[PBEsol on rescaled r²SCAN geometries] orthorhombic ZrSi2 (space group Cmcm, #63), diffusion of interstitial H (remark: not checked against measurements): diffusion barrier in the (010) plane without zero-point correction = 0.28 eV, E_m in the (010) plane (incl. r2SCAN ZPE) = 0.23 eV
[DFT (r2SCAN)] orthorhombic TiSi2 (space group Cmcm, #63), diffusion of interstitial F (remark: not checked against measurements): diffusion barrier in the (010) plane without zero-point correction = 0.43 eV, migration energy E_m within the (010) plane including zero-point energy = 0.41 eV